With r2SCAN, we obtain for cubic YIr4In [F-43m] a calculated E_gap of 0.00 eV.